First-principles data

PBEsol ΔSCF on r2SCAN+rVV10 geometries run on bare CoSi2(111), ending in a Si-Co-Si trilayer, surface Co atom (bonded to 7 Si, and to Si of the adsorbate; 0.4 Å below the adsorbate-free surface's top heavy atom) beside reacted SiHCl3 (split into Cl2Si (on Co and Si), H (on Si) and Cl (on Co and Si)), coverage 0.91 per nm² (remark: its lab check passed, but had no case like this; its calibration, in a metal, may not carry over; other products may be lower) finished: Co 2p3/2 core-electron binding energy (CEBE) from EF on a scale anchored to one measured line = 778.92 eV
PBEsol ΔSCF on r2SCAN+rVV10 geometries run on clean Co(0001) surface, surface Co atom (bonded to 9 Co, and to O of the adsorbate; 0.1 Å above the adsorbate-free surface's top heavy atom; one of 4 alike) beside intact adsorbed MoO2Cl2, surface concentration Γ = 1.19 nm⁻² (remark: its lab check passed, but had no case like this; partly dissociated, with a bond stretched by over 18%; its calibration, in a metal, may not carry over; at best metastable, as a reacted form is lower; about the mean of a spin-split line) finished: Co 2p3/2 core-electron binding energy (CEBE) from EF on a scale anchored to one measured line = 778.17 eV